Formula, Symmetry, Case, Method, Remark, Result
YHfZr6Cu4, I4mm, -, GGA-PBEsol, -, bulk elastic modulus 110 GPa
CaNiF₆, "R3̄, No. 148", +1.2% biaxial strain in the (11-20) plane, HSE06, -, calculated minimum direct band gap 4.381 eV; median photon energy hν for optical transitions 6.971 eV; ΔE vs. the undeformed cell 0.144 meV/atom; avg. in-plane stress (+ = tension) 0.697 GPa
SrV₂MoO₈, "C2/m, No. 12", "-2.25% biaxial strain in the (010) plane, other dimensions held", GGA-PBEsol, -, highest spin magnetic moment among all atomic sites 0.446 μB
MgZn₂HgSe₄, "C2, No. 5", -, r²SCAN, -, atomic volume 25 Å^3/atom
wurtzite MgTe, -, +5.4% shear strain between [1-100] and [11-20], PET-OMat-S (machine-learned potential), -, ΔE vs. the undeformed cell 3.586 meV/atom; τ_shear 0.638 GPa
Nb₂MoAl, "Pm3̄m, No. 221", -, PET-MAD-S 1.6 (machine-learned potential), -, isotropic shear modulus μ (Hill approximation) 57.70 GPa; E_VRH 154.3 GPa; max. Γ phonon freq. (computed cell) 312.6 cm-1; configurational energy (Fm3̄m ordering taken as zero) -2.456 meV/atom; ν_H 0.337; longitudinal wave speed c_L in a polycrystal 5.542 km s⁻¹
Hf₂ZrFe₄Ge₄, "Immm, No. 71", -, PBEsol+DMFT, -, max. long-lived d moment (PM state) 0.689 μB; max. d-shell μ_inst 1.870 μB; mass enhancement factor 1.730
ordered ReSi₀.₅Ge₀.₅, "P2₁, No. 4", -, HSE06, -, formation energy -0.1 eV/atom
LiCe2RuO6, C2/m, -, GGA-PBEsol, -, ρ 7.112 g/cm³; average nearest-neighbor distance 2.026 Å; a 9.509 Å; unit-cell parameter b 5.294 Å; cell length c 5.487 Å; angle between the a and c axes of the conventional cell 125.1 degrees
ordered GeSe₀.₆Te₀.₄, "C2/m, No. 12", at 1.5 GPa, PET-OMAD-S (machine-learned potential), -, atomic volume 23 Å^3/atom
CoAu₃In₃Sn, "Pmm2, No. 25", spins ferromagnetic, LDA, -, calculated energy band gap 0.0 eV
C₅H₇N₁₁O₆, "P1̄, No. 2", at 2 GPa, r2SCAN+D3(BJ), -, calculated energy band gap 1.9 eV
Ta₂Co₁₂AlGa, "I4/mmm, No. 139", -, GGA-PBEsol, -, a 5.097 Å; cell length c 13.92 Å; ρ 10.71 g/cm³; average nearest-neighbor distance 2.480 Å
Ag4In3Sn3, P3m1, -, LDA, doubtful: it includes the strain energy of another functional's geometry, formation energy 0.0 eV/atom
NpAlGa, P6/mmm, P6/mmm order with 40% unlike pairs, HISS, -, "near-Fermi-level density of states (DOS, window half-width ≈ 0.4 eV) 0.412 states/eV per atom; near-E_F spin polarization 5.67 %; highest spin magnetic moment among all atomic sites 3.690 μB"
Co₂ZrSi₂, "I4/mmm, No. 139", -1% uniaxial strain along [100], r²SCAN, -, cell length c 9.625 Å; ρ 6.665 g/cm³; average nearest-neighbor distance 2.349 Å; shortest Co nearest-neighbour distance 2.218 Å; longest Co–neighbour distance in the first coordination sphere 2.228 Å; average lateral strain 0.274 %
C₆H₁₈BGaO, "P2₁/c, No. 14", -, r2SCAN+D3(BJ)-ATM, doubtful: the cell isn't fully relaxed, directionally averaged hole effective mass (harmonic mean) 4.281 m₀
PbHg₂Zn₂Se₅, "R3m, No. 160", -, GGA-PBEsol, without LO-TO splitting, top zone-centre optical mode 213 cm-1
Sr₅Ga₅Sn, "P6̄m2, No. 187", -, MS-PBEl, doubtful: it includes the strain energy of another functional's geometry, formation energy -0.5 eV/atom
SrMoPO₂, "P4/mmm, No. 123", -, HSE06, -, calculated energy band gap 0.0 eV
Re₂GaC, "P6₃/mmc, No. 194", -, rSCAN, -, "near-Fermi-level density of states (DOS, window half-width ≈ 0.2 eV) 0.765 states/eV per atom"
AlSe, -, sheet, MACE-MPA-0 (machine-learned potential), without LO-TO splitting, top zone-centre optical mode 421 cm-1
SrMgCr₂O₈, "I4̄m2, No. 119", -, r²SCAN, -, calculated energy band gap 2.6 eV
Ni₇SnAl₄, "P3̄m1, No. 164", -, r²SCAN, -, formation energy -0.4 eV/atom